alpha-aluminum oxide, substitutional Hf impurity at the Al site paired with a substitutional N impurity at the O site, charge +1, spin 1/2, about C1 symmetry, nucleus: O with 4 Al at 1.85 to 2.02 Å, 2.62 Å from the atom with the most spin by HSE06 -> ¹⁷O hyperfine coupling (A_xx + A_yy + A_zz)/3 -15.4 MHz, anisotropic ¹⁷O hyperfine coupling constant b (A∥ = a + 2b) -7.90 MHz, quadrupolar coupling constant χ of oxygen-17 2.31 MHz, η_Q 0.52, Voronoi atomic spin population ρ 0.044 electrons, s-orbital spin population in the atom's PAW sphere 0.002 electrons
hafnia (HfO2) (Pca2_1, orthorhombic), substitutional Si impurity at the Hf site paired with an interstitial H atom, charge 0, spin 1/2, about C1 symmetry, nucleus: O with 1 Si at 1.66 Å and 2 Hf at 2.10 to 2.26 Å, 1.66 Å from the atom with the most spin by r²SCAN on HSE06 geometries (remark: this charge is never the stable one; the electron may be partly the host's own; in a test radical the isotropic part was over 25% off the all-electron value) -> ¹⁷O hyperfine coupling (A_xx + A_yy + A_zz)/3 -39.4 MHz, anisotropic ¹⁷O hyperfine coupling constant b (A∥ = a + 2b) -8.86 MHz